Simulation summary

| crystal | space group | system | theory | remark | result |
|---|---|---|---|---|---|
| β-N<sub>4</sub>Si<sub>3</sub> | P6<sub>3</sub>/m, #176 | tantalum replacing silicon, optimal growth conditions for doping, Ta at -1.67 eV and Si at -1.6 eV on a chemical-potential scale where the pure elements are 0 | r2SCAN with HSE06 band edges | the defect may not keep this charge in a larger cell; an unsure finite-size correction; not checked against measurements | defect formation energy of the -5 charge state for E<sub>F</sub> at the valence band edge 28.97 eV |
| F/Si<sub>0.5</sub>Ge<sub>0.5</sub>(100)-(2×1) at a coverage of one F on each dimer atom | - | etch step (*Ge)(*GeF)(*Si)SiF + F2(g) → (*GeF)(*Si)SiF2 + *GeF (F2 breaking the Si-Ge back bond), initial d(Si–F) = 1.59 Å, d(Si–Si) = 2.35 Å, d(Si–Ge) = 2.39 and 2.47 Å at the reacting Si, 2.39 Å bond cleaved, 1.22 nm² supercell | HSE06-D3(BJ)//r2SCAN+rVV10 | not checked against measurements; one random arrangement of the alloy | product energy relative to the separated reactants -6.27 eV |
| freestanding HfO<sub>2</sub> membrane with (101) faces and 8 cation layers, derived from the polar oIII polymorph (Pca2_1) | - | polar along c, each face carrying 3 HCl per 36 Å² surface cell | r2SCAN+rVV10 | not checked against measurements; the bare film is only metastable; it may have no barrier to the lower form; sensitive to the arrangement of H; only metastable | Δ(E<sub>vac</sub> − E<sub>VBM</sub>) relative to the bare film (bulk VBM, mean of the two faces) 2.07 eV |
| α-cristobalite SiO<sub>2</sub>(101) with a single-silanol density of 4.9 nm⁻² | - | band of the rock of CH3 bonded to N (mixed with the antisymmetric deformation of CH3 bonded to N; the highest in wavenumber of 3 such; 2 modes per cell) at the reacting site after the step O-SiMe3* + ZrCp(NMe2)3 → O-Zr(C5H5)(NMe2)2* + SiMe3(NMe2) (earlier: SiMe3(NMe2) binds at O-H and loses NMe2 as HNMe2), computational cell 1.6 nm² in area | rev-vdW-DF2 | not checked against measurements; the product may have lower forms | IR intensity per cell with the field normal to the surface 2.9 km/mol |